Simulation summary

InGaZnO4 quenched into the amorphous state at 270 K ps⁻¹, In atom (bonded to 6 O; 3.89 Å from the defect) at an O vacancy (charge 0; the missing O was bonded to 2 In and 1 Ga; nearest metals In at 1.7 Å, In at 2.1 Å, Ga at 2.4 Å, Ga at 3.1 Å and Ga at 3.4 Å) | LAK on r²SCAN geometries (remark: such values missed their lab check, which had only other elements; a learned potential made the glass; the structure isn't a minimum in HSE06) | ¹¹⁵In NMR quadrupolar coupling parameter C_Q -207 MHz